DFT results

the reaction HCHO* → CH2* + O* on Rh(111) precovered with 1.9 (Cp) per nm², 1.57 nm² cell by rev-vdW-DF2 → C-O distance in the transition state (breaking bond) 2.10 Å, magnitude of the transition state's imaginary frequency (rigid slab) 394 cm-1, net Bader charge on the adsorbate in the transition state -0.76 e, zero-point correction to the forward barrier -0.08 eV
reaction HCOOH* → HCO* + OH* on Ru(0001) precovered with 1.3 hfac per nm², 1.59 nm² cell, hfac: hexafluoroacetylacetonate by rev-vdW-DF2 → C-O distance in the transition state (breaking bond) 2.03 Å, magnitude of the transition state's imaginary frequency (rigid slab) 255 cm-1, net Bader charge on the adsorbate in the transition state -0.65 e, zero-point correction to the forward barrier -0.09 eV
surface reaction COH_ads → OH_ads + C_ads at the Al-terminated (10-11) surface of Ni2Al3 by rev-vdW-DF2 → C-O distance in the transition state (breaking bond) 1.81 Å, magnitude of the transition state's imaginary frequency (rigid slab) 304 cm-1, net Bader charge on the adsorbate in the transition state -2.65 e, zero-point correction to the forward barrier -0.02 eV
reaction COH* → OH* + C* on Al-terminated D023-ZrAl3(110) by rev-vdW-DF2 → C-O distance in the transition state (breaking bond) 1.76 Å, magnitude of the transition state's imaginary frequency (rigid slab) 218 cm-1, net Bader charge on the adsorbate in the transition state -2.30 e
reaction CO2* → CO* + O* on Ir(211) precovered with 9.1 CO per nm², 1.09 nm² cell by rev-vdW-DF2 → C-O distance in the transition state (breaking bond) 1.74 Å, magnitude of the transition state's imaginary frequency (rigid slab) 374 cm-1, net Bader charge on the adsorbate in the transition state -0.77 e, zero-point correction to the forward barrier -0.06 eV
the reaction HCHO* → CH2* + O* on Mo(110) precovered with 2.3 (EtCp) per nm², 1.75 nm² cell by rev-vdW-DF2 → C-O distance in the transition state (breaking bond) 1.89 Å, magnitude of the transition state's imaginary frequency (rigid slab) 501 cm-1, net Bader charge on the adsorbate in the transition state -1.31 e, zero-point correction to the forward barrier -0.06 eV
CH3O* → CH3* + O* on Hf/N-terminated HfN(100) by rev-vdW-DF2 → C-O distance in the transition state (breaking bond) 1.96 Å, magnitude of the transition state's imaginary frequency (rigid slab) 588 cm-1, net Bader charge on the adsorbate in the transition state -1.06 e, zero-point correction to the forward barrier -0.12 eV
cleavage of oxygen from surface-bound CH3CCHC(CH3)O, with CH3CCHCCH3 and O both staying adsorbed, on NiAl(100) terminated by aluminum by rev-vdW-DF2 (remark: a lower path, on which other bonds change too, may exist) → C-O distance in the transition state (breaking bond) 2.01 Å, magnitude of the transition state's imaginary frequency (rigid slab) 277 cm-1, net Bader charge on the adsorbate in the transition state -2.55 e, zero-point correction to the forward barrier -0.06 eV